Task: estimate the r2SCAN+SOC result for B33 ZrAl.
Answer: mean density of states in a window of roughly ±0.4 eV centred on E_F 0.719 states/eV per atom

Q: What does GAM give for Zr substituting for Sc (ZrSc) in Sc2HfIn intermetallic [P4/mmm] (1 in every 16 substituted)?
A: The mean density of states in a window of roughly ±0.4 eV centred on E_F is 0.991 states/eV per atom.

Task: estimate the GAM result for Sr2AgZn4Ga3 intermetallic [P-4m2].
Answer: mean density of states in a window of roughly ±0.4 eV centred on E_F 0.443 states/eV per atom

Q: What does LDA give for Nb substituting for vanadium (Nb_V) in ordered TiVGe0.5Si0.5 [P4mm] (1 in every 8 substituted)?
A: The mean density of states in a window of roughly ±0.4 eV centred on E_F is 0.606 states/eV per atom.

Task: estimate the HSE06 result for the ruthenium oxide Ru2O5 [C2/c].
Answer: mean density of states in a window of roughly ±0.4 eV centred on E_F 0.408 states/eV per atom

Task: estimate the PBEsol result for In substituting for Cd in Ba2Cd [I4/mmm] (1 in 9).
Answer: mean density of states in a window of roughly ±0.4 eV centred on E_F 0.996 states/eV per atom

Task: estimate the LDA result for Sb substituting for Cr in CrAl3 [I4/mmm] (1 in 8).
Answer: mean density of states in a window of roughly ±0.4 eV centred on E_F 0.506 states/eV per atom, degree of spin polarisation around E_F 3.39 %, net spin magnetic moment per cell 1.989 μ_B and largest local spin magnetic moment μ_spin 1.924 μ_B

Q: What does HISS give for vanadium substituting for Nb (site 1 of 4) in Ta2Nb4As3P3 [Cm] (1 in every 12 substituted)?
A: The mean density of states in a window of roughly ±0.4 eV centred on E_F is 0.158 states/eV per atom.

Task: estimate the HSE06 result for Nb substituting for Ti (NbTi) (3-fold site) in titanium tungsten carbide Ti2W2C3 [R3m] (1 in every 8 substituted).
Answer: mean density of states in a window of roughly ±0.4 eV centred on E_F 0.278 states/eV per atom

Task: estimate the HSE06 result for the neodymium rhodium silicide NdRhSi3 [I4mm].
Answer: mean density of states in a window of roughly ±0.4 eV centred on E_F 0.253 states/eV per atom, degree of spin polarisation around E_F 0.60 % and largest local spin magnetic moment μ_spin 3.029 μ_B

Q: What does HISS+SOC give for Nb2WSiGe [Pmc21]?
A: The mean density of states in a window of roughly ±0.4 eV centred on E_F is 0.423 states/eV per atom and the mixing enthalpy with respect to P4/mbm Nb2WSi2 and P4/mbm Nb2WGe2 is -0.098 meV per atom.

Task: estimate the r2SCAN+SOC result for a neutral vacancy on the Zr sublattice (VZr) (12-fold site) in zirconium nitride Zr4N [Pm-3m] (40-atom host supercell).
Answer: mean density of states in a window of roughly ±0.4 eV centred on E_F 0.800 states/eV per atom